Computed values

| Compound | System | Method | Remark | Result |
|---|---|---|---|---|
| O/Mo(110) (2×1), θ = 0.5 ML, threefold-hollow adsorption | one impact of a neutral 25 eV Xe atom, incident along the normal, on a line that passes 0.97 Å from Mo 0.1 Å below the top and 1.70 Å from Mo at the top, slab at 0 K, depths below the host's highest atom, negative above it | r2SCAN molecular dynamics | one trajectory, not a mean | ΔPE at 454.1 fs 7.86 eV; ΔPE at 580.1 fs 5.83 eV |
| hydrogen-terminated silicon (100)-(2×1) with singly capped dimer atoms, modified by adding 1.7 × 10¹⁴ cm⁻² of HCl | recoil ejection of H from the surface, kick along the outward normal to the H atom, which has 1 H-Si bond to the surface and lies 0.56 Å below the highest atom, 1.18 nm² cell at 0 K, one trajectory after a recoil of 3.701 eV | r2SCAN molecular dynamics | - | ΔPE at 2.14 fs 1.11 eV; ΔPE at 4.95 fs 2.49 eV; ΔPE at 9.2 fs 3.12 eV; ΔPE at 15.3 fs 3.38 eV |